Simulation summary

interstitial H in amorphous In-Zn oxide (In:Zn = 1:2), 156-atom sample no. 7 by r2SCAN + transition-state theory (remark: a learned potential made the glass; not checked against measurements) -> H/D diffusivity ratio, DH/DD, at 100 °C 1.5, H/D diffusivity ratio, DH/DD, at 200 °C 1.4, H/D diffusivity ratio, DH/DD, at 300 °C 1.4, H/D diffusivity ratio, DH/DD, at 400 °C 1.4
interstitial H in amorphous In-Ga-Zn-O with an In:Ga:Zn atomic ratio of 3:2:1, 174-atom model no. 3 by r2SCAN + transition-state theory (remark: a learned potential made the glass; not checked against measurements) -> H/D diffusivity ratio, DH/DD, at 100 °C 2.5
interstitial hydrogen in amorphous indium zinc oxide (In:Zn = 2:1), 168-atom model no. 1 by r2SCAN + transition-state theory (remark: a learned potential made the glass; not checked against measurements) -> H/D diffusivity ratio, DH/DD, at 100 °C 3.1, H/D diffusivity ratio, DH/DD, at 200 °C 2.2, H/D diffusivity ratio, DH/DD, at 300 °C 1.8, H/D diffusivity ratio, DH/DD, at 400 °C 1.6
interstitial H in amorphous In-Ga-Zn oxide (In:Ga:Zn = 10:1:1), 177-atom sample no. 7 by r2SCAN + transition-state theory (remark: a learned potential made the glass; not checked against measurements) -> H/D diffusivity ratio, DH/DD, at 100 °C 2.0, H/D diffusivity ratio, DH/DD, at 200 °C 1.9, H/D diffusivity ratio, DH/DD, at 300 °C 1.9, H/D diffusivity ratio, DH/DD, at 400 °C 1.8